Simulation summary

| formula | space group | case | functional | remark | result |
|---|---|---|---|---|---|
| Cd4Zn2S3Te3 | Cm | +1% biaxial strain in the (001) plane, other dimensions held | HSE06 | - | average distance from each atom to its closest neighbor 2.558 angstrom; minimum distance from S to its nearest neighbors 2.445 angstrom; maximum distance from S to its first-shell neighbors 2.613 angstrom |
| BaF10Ga2Sr | Imm2, orthorhombic | - | r2SCAN | doubtful | V/N 15.7 Å^3/atom |
| CO2 | P4_2/mnm, tetragonal | at a pressure of 4 GPa | r2SCAN+rVV10 | doubtful | directional harmonic mean hole mass ⟨1/m_h*⟩⁻¹ 1.975 mₑ |
| InTe-II | - | -1% [110] uniaxial strain | HSE03 | - | DOS near E_F (about ±0.2 eV) 0.454 states/eV per atom; ⟨v_F⟩ 10.09 10⁵ m/s |